Simulation summary

formula	space group	case	method	remark	result
Ta2Si	No. 140	substitutional Fe impurity at the Si site (FeSi), 1 out of 8	HSE06	-	average DOS within approximately ±0.4 eV of the Fermi level 0.419 states/eV per atom
MgIrPtZn	F-43m	-	BEEF-vdW	-	average DOS within approximately ±0.4 eV of the Fermi level 0.315 states/eV per atom
Sr9YAg4Zn2	P1	close pair	PBEsol	-	average DOS within approximately ±0.4 eV of the Fermi level 0.876 states/eV per atom
InNb3	No. 123	substitutional Sn impurity at the In site (SnIn), 1 out of 8	optB88-vdW	-	average DOS within approximately ±0.4 eV of the Fermi level 0.699 states/eV per atom
W3TaSe5Te3	No. 156	substitutional Cl impurity at the Se site (ClSe) (site 1 of 5), 1 out of 15	r2SCAN+rVV10	-	average DOS within approximately ±0.4 eV of the Fermi level 0.330 states/eV per atom
ScSn3	P63/mmc	-	LDA	-	average DOS within approximately ±0.4 eV of the Fermi level 0.600 states/eV per atom
Cu3Au-type Ir3Ti	-	substitutional Hf impurity at the Ti site (HfTi), 1 out of 8	PBEsol	-	average DOS within approximately ±0.4 eV of the Fermi level 0.728 states/eV per atom
PtCo2	No. 139	neutral interstitial C atom (C(i)), supercell of 27 atoms	HSE06	doubtful: the cells may be in different spin or electronic states, so their differences needn't come from the stated change	average DOS within approximately ±0.4 eV of the Fermi level 0.345 states/eV per atom; spin polarization near the Fermi level -38.15 %; total magnetic moment per cell 38.82 μ_B; highest spin moment of any atom 2.290 μ_B
CuNi14Co	No. 38	neutral Ni vacancy (VNi) (site 2 of 7), supercell of 48 atoms	PBEsol	-	average DOS within approximately ±0.4 eV of the Fermi level 1.469 states/eV per atom; spin polarization near the Fermi level -65.23 %; total magnetic moment per cell 30.21 μ_B; highest spin moment of any atom 1.784 μ_B
MoAl4	Cm	Cd substituting for Mo (10-fold site), 1 in 6	r2SCAN+SOC	-	average DOS within approximately ±0.4 eV of the Fermi level 0.282 states/eV per atom
NiYGe	No. 62	neutral Ni-on-Ge antisite defect (NiGe), supercell of 24 atoms	r2SCAN+rVV10	-	average DOS within approximately ±0.4 eV of the Fermi level 0.589 states/eV per atom
Pd14MnW	No. 123	-	r2SCAN	-	average DOS within approximately ±0.4 eV of the Fermi level 0.962 states/eV per atom; spin polarization near the Fermi level -2.86 %; highest spin moment of any atom 4.242 μ_B
ScZrPSe	R3m	neutral Se interstitial, 52-atom cell	HSE06	-	average DOS within approximately ±0.4 eV of the Fermi level 0.280 states/eV per atom
rock salt ZrN	-	substitutional Ce impurity at the Zr site (CeZr), 1 out of 16	LDA (VWN)	-	average DOS within approximately ±0.4 eV of the Fermi level 0.378 states/eV per atom
Hf6CN5	R-3	As substituting for N (site 1 of 3), 1 in 20	r2SCAN	-	average DOS within approximately ±0.4 eV of the Fermi level 0.208 states/eV per atom
MoPt2	C2/m	-	rMS-RPBEl	-	average DOS within approximately ±0.4 eV of the Fermi level 0.579 states/eV per atom